* substitutional fluorine impurity (F_O) in low-density (4.75 g cm⁻³) amorphous InGaZnO4, O site with Ga–O = 1.80 Å and Zn–O = 1.91, 2.10 Å before defect formation: HSE06 (remark: a learned potential made the glass; not checked against measurements; one site in one model) Fermi level, counted upwards from the conduction band minimum, at which the ion takes two electrons and parts into a neutral O vacancy and a distant ion (charge +1) 0.11 eV